Computed values

the gas-phase reaction CoHCl → Co + HCl; r²SCAN-D4//PBE0-D3(BJ) (remark: not checked against measurements); reaction enthalpy change, ΔH_rxn (298 K) 217.9 kJ mol⁻¹
aminated monoclinic HfO2(001), with 3.8 bridging NH2 and 3.8 bridging OH per nm², C atom (in C5H7O2; bonded to 3 H and C; one of 2 alike) of reacted acetylacetone (enol) (split into C5H7O2 (on Hf) and H (on N)), coverage 0.95 per nm²; PBEsol ΔSCF on r²SCAN+rVV10 geometries (remark: not checked against measurements; the surface is metastable, as it has a lower form; other products may be lower); carbon 1s core-electron binding energy shift (ΔCEBE) relative to the C site bonded to 3 H and one C in gaseous H(acac), 1.50 Å from its non-hydrogen neighbor -0.96 eV
bare C54-TiSi2(001), surface Ti atom (bonded to 8 Si, and to O of the adsorbate; level with the adsorbate-free surface's top heavy atom) beside intact adsorbed H2O2, coverage 0.64 per nm²; r²SCAN ΔSCF on r²SCAN+rVV10 geometries (remark: its lab check passed, but had no case like this; the thin slab distorts; the surface is metastable, as it has a lower form; at best metastable, as a reacted form is lower); Ti 2p3/2 core-level shift with respect to the substrate line 0.61 eV; Ti 2p3/2 XPS shift due to initial-state effects, measured from the substrate's own peak 0.95 eV; Ti 2p3/2 core-level shift from the substrate line (final-state part only) -0.34 eV
CoCl/Co(0001); r²SCAN+rVV10//rev-vdW-DF2 (remark: the same calculation in rev-vdW-DF2 missed its lab check); reaction energy of formation from solid cobalt, gaseous HCl and gaseous H2 -0.63 eV